DFT results

MACE-MPA-0 (machine-learned potential) predicts that CsYO2 (P4mm) has a lowest zone-center optical phonon frequency (negative if imaginary) of -55.42 1/cm.

AM05 gives CsCl-type PdMg (+2% axial strain in the [001] direction) a lowest zone-center optical phonon frequency (negative if imaginary) of 250.5 1/cm.

DFT (PBE) predicts that monoclinic ordered Sc0.6Ga0.4N (C2/m, no. 12) has a lowest zone-center optical phonon frequency (negative if imaginary) of 38.19 1/cm and a direction-averaged optical dielectric constant of 9.710.

r2SCAN meta-GGA gives cubic AgNaO (F-43m, no. 216) (remark: doubtful) a lowest zone-center optical phonon frequency (negative if imaginary) of 138.3 1/cm.

DFT (PBE) gives half-Heusler LuNiBi (F-43m) (on the lattice of MgNiBi) a lowest zone-center optical phonon frequency (negative if imaginary) of 140.4 1/cm.

PET-OMat-S (machine-learned potential) predicts that rhombohedral CrTi2Hf2C5 (R-3m, no. 166) has a lowest zone-center optical phonon frequency (negative if imaginary) of 79.36 1/cm.

r²SCAN+SOC predicts that cubic CdNa2Ge (F-43m, no. 216) has a lowest zone-center optical phonon frequency (negative if imaginary) of 110.1 1/cm.

DFT (PBEsol) gives Hf2SnGeO8 (Immm) (-1.2% uniaxial strain along [100]) a lowest zone-center optical phonon frequency (negative if imaginary) of 54.52 1/cm, a direction-averaged optical dielectric constant of 4.577 and a static refractive index n(0) averaged over directions of 2.139.

GFN1-xTB (tight binding) gives trigonal CuAgCl2 (P3m1, no. 156) (under 2 GPa) a lowest zone-center optical phonon frequency (negative if imaginary) of 35.17 1/cm.

DFT (PBE) gives tetragonal ordered MgS0.25Te0.75 (P-4m2, no. 115) ((001) biaxial strain, ε = +1.5%) a lowest zone-center optical phonon frequency (negative if imaginary) of 47.22 1/cm.

MACE-MPA-0 (machine-learned potential) gives a sheet of CdZnCl4 (+1.2% biaxial strain in its plane) a lowest zone-center optical phonon frequency (negative if imaginary) of 45.55 1/cm.

r2SCAN meta-GGA predicts that CuAu-ordered GaAs0.5Sb0.5 ((001) biaxial strain, ε = +1.2%) has a lowest zone-center optical phonon frequency (negative if imaginary) of 68.21 1/cm.

r2SCAN meta-GGA predicts that a two-dimensional (2D) nanosheet of tantalum disulphide (biaxial strain ε_∥ = +1%) has a lowest zone-center optical phonon frequency (negative if imaginary) of 219.5 1/cm.

PET-MAD-S 1.6 (machine-learned potential) predicts that tetragonal AgRu2Ti (P4/mmm, no. 123) has a lowest zone-center optical phonon frequency (negative if imaginary) of 114.3 1/cm.

PET-OMat-S (machine-learned potential) predicts that a sheet of InGaSe2 (+2.4% biaxial strain in its plane) has a lowest zone-center optical phonon frequency (negative if imaginary) of 43.00 1/cm.

PET-MAD-S 1.6 (machine-learned potential) gives AlGaN2 (P3m1) a lowest zone-center optical phonon frequency (negative if imaginary) of 190.5 1/cm.

DFT (PBEsol) predicts that trigonal silver aluminum ditelluride (P-3m1, no. 164) (+3% equibiaxial strain in (0001), other strain components zero) has a lowest zone-center optical phonon frequency (negative if imaginary) of 33.60 1/cm.

GFN1-xTB (tight binding) predicts that hexagonal boron monophosphide (P-6m2, no. 187) has a lowest zone-center optical phonon frequency (negative if imaginary) of -263.3 1/cm.

PBEsol+D3 predicts that trigonal ordered Cd0.5Zn0.5Te (P3m1, no. 156) ((0001) biaxial strain, ε = -0.75%) has a lowest zone-center optical phonon frequency (negative if imaginary) of 19.58 1/cm.

DFT (PBEsol) predicts that PbFCl-type CaFCl has a lowest zone-center optical phonon frequency (negative if imaginary) of 141.8 1/cm.

DFT (PBE) predicts that tetragonal GaYN2 (P-4m2, no. 115) (using the InGaN2 cell parameters) has a lowest zone-center optical phonon frequency (negative if imaginary) of 155.4 1/cm.

DFT (PBEsol) predicts that alpha-cristobalite silicon(IV) oxide has a lowest zone-center optical phonon frequency (negative if imaginary) of 45.18 1/cm.

DFT (PBE) predicts that NbOsO4 (Cmmm) has a lowest zone-center optical phonon frequency (negative if imaginary) of -342.5 1/cm.

DFT (PBE) predicts that cubic anhydrous beryllium sulfate (F-43m, no. 216) has a lowest zone-center optical phonon frequency (negative if imaginary) of -137.9 1/cm.

PET-OMAD-S (machine-learned potential) gives trigonal ordered Si0.5Ge0.5 (P3m1, no. 156) (-1.5% strain along [1-100], no Poisson relaxation) a lowest zone-center optical phonon frequency (negative if imaginary) of 58.62 1/cm.

revPBE predicts that RbOH (Cmcm) (+2% biaxial strain in the (001) plane, other dimensions held) (remark: doubtful: it relaxed to a cell whose proportions differ from the given one's by over 8%) has a lowest zone-center optical phonon frequency (negative if imaginary) of 48.09 1/cm.

MACE-MPA-0 (machine-learned potential) predicts that Mg2CdZnTe4 (Pm) has a lowest zone-center optical phonon frequency (negative if imaginary) of 31.29 1/cm.

DFT (PBE) gives tetragonal ordered Sn0.5Ge0.5Se2 (I-4, no. 82) ((001) biaxial strain, ε = +1.5%) a lowest zone-center optical phonon frequency (negative if imaginary) of 40.97 1/cm, a direction-averaged optical dielectric constant of 6.829 and a static refractive index n(0) averaged over directions of 2.613.

PET-MAD-S 1.6 (machine-learned potential) gives HgTe (P3221) (+2.25% biaxial strain in the (0001) plane) a lowest zone-center optical phonon frequency (negative if imaginary) of 25.22 1/cm.

PET-OMAD-S+D3(BJ) (machine-learned potential) gives rhombohedral lanthanum gallium oxide (R-3c, no. 167) ((0001) biaxial strain, ε = +2.4%) a lowest zone-center optical phonon frequency (negative if imaginary) of 98.87 1/cm.

PET-MAD-S 1.6 (machine-learned potential) gives InH2F (P4/mmm) a lowest zone-center optical phonon frequency (negative if imaginary) of 79.96 1/cm.

DFT (PBE) predicts that rhombohedral AlZn (R-3m, no. 166) ((0001) biaxial strain, ε = +1%) has a lowest zone-center optical phonon frequency (negative if imaginary) of 123.7 1/cm.